Calculated properties

## Ruddlesden-Popper barium orthostannate [I4/mmm], -1.6% biaxial strain in the (001) plane
DFT (PBEsol) results
remark: without LO-TO splitting
top zone-centre optical mode: 663 cm^-1

## Al3As4Ga5P3Sb [Pm]
hybrid DFT (HSE06) results
volume per atom: 23 Å^3/atom